DFT results

## tetragonal Ni2CuAl3(110) slab (No. 123), 4.1 Å slab
HSE06 hybrid DFT results
calculated band gap: 0.0 eV

## tetragonal SrCuPtGe2(100) slab (No. 119), 8.6 Å slab
HISS results
calculated band gap: 0.0 eV

## SrCaSe4 (P4/nbm)
WC results
calculated band gap: 0.4 eV

## rhombohedral SrNi2Ge (No. 166)
HSE06 hybrid DFT results
calculated band gap: 0.0 eV

## hexagonal AuCoS2(11-20) slab (No. 194), 8.3 Å slab
HSE06 hybrid DFT results
calculated band gap: 1.1 eV

## cubic ordered Cs0.25Li0.75NbS3 (No. 204)
HSE06 hybrid DFT results
calculated band gap: 0.3 eV

## orthorhombic PtAu4Ag(110) slab (No. 36), 8.4 Å slab
HSE06 hybrid DFT results
calculated band gap: 0.0 eV

## gallium-III (No. 139)
HSE12s results
calculated band gap: 0.0 eV
observed: Ga (phase not stated): band gap 0 eV (a metal, no gap)

## orthorhombic ordered Cs0.2Rb0.8Br(001) slab (No. 71), 12.2 Å slab
HSE06 hybrid DFT results
calculated band gap: 4.8 eV

## tetragonal ScSbSe(110) slab (No. 129), 5.4 Å slab
HSE06 hybrid DFT results
calculated band gap: 0.0 eV

## CaInN, (100) film, about 11 Å thick (on the ordered crystal's own axes), with Tl for the outermost In
HSE06 hybrid DFT results
calculated band gap: 0.0 eV

## tetragonal BaSr2Zn (No. 123)
r2SCAN+SOC results
calculated band gap: 0.0 eV

## orthorhombic Ba3Au4(100) slab (No. 71), 10.9 Å slab
HSE06 hybrid DFT results
calculated band gap: 0.0 eV

## K2MgSnTe4 (I-42m)
DFT (PBEsol) results
calculated band gap: 0.8 eV

## La2CoRhO6 (R-3)
r2SCAN meta-GGA results
remark: doubtful: the run may have ended in a false, metastable or unconverged electronic or spin state
calculated band gap: 0.0 eV

## Cd4Se3S (P-43m)
DFT (PBEsol) results
calculated band gap: 0.6 eV

## tetragonal Mo2WAl (No. 123)
optB88-vdW results
calculated band gap: 0.0 eV

## rhombohedral Co2CuSn4(10-11) slab (No. 166), 10.5 Å slab
DFT (PBEsol) results
calculated band gap: 0.0 eV

## trigonal PtSbSe (No. 156)
r2SCAN+SOC results
calculated band gap: 0.0 eV

## orthorhombic CoPS (cobalt phosphosulfide) (No. 31), (110) facet, 13.3 Å slab
SCAN+rVV10 results
calculated band gap: 0.2 eV
observed: bulk CoPS (pyrite-type derivative, tetragonal): band gap 0.4 eV (298 K)

## tetragonal Pd2Au2Al(001) slab (No. 139), 9.0 Å slab
r2SCAN meta-GGA results
calculated band gap: 0.0 eV

## monoclinic LuSbI6 (No. 5), sheet, layer count 1
optB88-vdW results
calculated band gap: 2.7 eV

## cubic MgZrPdZn (No. 216)
HISS results
calculated band gap: 0.0 eV

## tetragonal ordered Y2NiAl0.25Ga0.75 (No. 139)
BEEF-vdW results
calculated band gap: 0.0 eV

## tetragonal ordered Hf0.6Zr0.4C(110) slab (No. 139), 6.9 Å slab
HISS results
calculated band gap: 0.0 eV

## monoclinic Hf2ZnSi(110) slab (No. 11), 8.9 Å slab
DFT (PBEsol) results
calculated band gap: 0.0 eV

## tetragonal BaGeAs2 (No. 122)
N12-SX results
calculated band gap: 0.6 eV

## La4AuBr5 (C2/m)
r2SCAN meta-GGA results
calculated band gap: 0.0 eV

## Mo2Al (P-3m1), (10-11) surface, 11.0 Å film
HSE12s results
calculated band gap: 0.0 eV

## Ag2CdSiS2Te2 (Fmm2)
HSE06 hybrid DFT results
calculated band gap: 0.9 eV

## trigonal CoTeS (No. 156), sheet, 4L
rVV10 results
calculated band gap: 0.0 eV

## TaNb2Cd2 (I4/mmm)
LAK results
calculated band gap: 0.0 eV